compound, space group, method, result
Ba2CoNPd, "P4/mmm, no. 123", DFT-r2SCAN, average Bader charge of Ba 1.23 e; average Bader charge of Co 0.22 e; average Bader charge of Pd -1.16 e; average Bader charge of N -1.51 e
B6ClO10Rb3, "R3m, no. 160", DFT-r2SCAN, average Bader charge of Rb 0.87 e; average Bader charge of B 2.43 e; average Bader charge of O -1.64 e; average Bader charge of Cl -0.85 e
Nb2NiRh2, C2/m, DFT-r2SCAN, average Bader charge of Nb 1.11 e; average Bader charge of Ni -0.40 e; average Bader charge of Rh -0.91 e
CaFe4Na4O24P6, "C2, no. 5", r²SCAN+U, average Bader charge of Na 0.90 e; average Bader charge of Ca 1.65 e; average Bader charge of Fe 2.03 e; average Bader charge of P 3.88 e; average Bader charge of O -1.53 e
AuCuSn2Sr, "I-4m2, no. 119", DFT-r2SCAN, average Bader charge of Sr 1.42 e; average Bader charge of Cu -0.20 e; average Bader charge of Au -0.96 e; average Bader charge of Sn -0.13 e
Cu2FeO7Sr2Y, "Ima2, no. 46", r²SCAN+U, average Bader charge of Sr 1.61 e; average Bader charge of Y 2.24 e; average Bader charge of Cu 1.10 e; average Bader charge of Fe 1.73 e; average Bader charge of O -1.34 e
Ba4CoRe2O12, R-3m, r²SCAN+U, average Bader charge of Ba 1.63 e; average Bader charge of Co 1.46 e; average Bader charge of Re 3.06 e; average Bader charge of O -1.18 e
Br8Ga2Pb, "C2/m, no. 12", r²SCAN+rVV10, average Bader charge of Pb 1.22 e; average Bader charge of Ga 1.40 e; average Bader charge of Br -0.50 e
CHgTh3, "Pm-3m, no. 221", DFT-r2SCAN, average Bader charge of Th 1.32 e; average Bader charge of Hg -1.78 e; average Bader charge of C -2.20 e
Ag3La3Pd, "Imm2, no. 44", DFT-r2SCAN, average Bader charge of La 1.38 e; average Bader charge of Pd -1.10 e; average Bader charge of Ag -1.01 e
K2La2S6U, "C2/m, no. 12", r²SCAN+rVV10, average Bader charge of K 0.82 e; average Bader charge of La 1.92 e; average Bader charge of U 2.14 e; average Bader charge of S -1.27 e
C6H14N4, "C2/c, no. 15", r²SCAN+rVV10, average Bader charge of C 0.63 e; average Bader charge of H 0.05 e; average Bader charge of N -1.10 e
BiNi2Sc2, "P4/mbm, no. 127", DFT-r2SCAN, average Bader charge of Sc 1.50 e; average Bader charge of Ni -1.14 e; average Bader charge of Bi -0.72 e
MoRhSi, "Pnma, no. 62", DFT-r2SCAN, average Bader charge of Mo 0.73 e; average Bader charge of Rh -1.08 e; average Bader charge of Si 0.35 e
CsSmTe3Zn, "Cmcm, no. 63", r²SCAN+rVV10, average Bader charge of Cs 0.79 e; average Bader charge of Sm 1.77 e; average Bader charge of Zn 0.53 e; average Bader charge of Te -1.03 e
C30H28B2N2O4, "P-1, no. 2", r²SCAN+rVV10, average Bader charge of C 0.08 e; average Bader charge of H 0.05 e; average Bader charge of B 2.29 e; average Bader charge of O -1.36 e; average Bader charge of N -1.46 e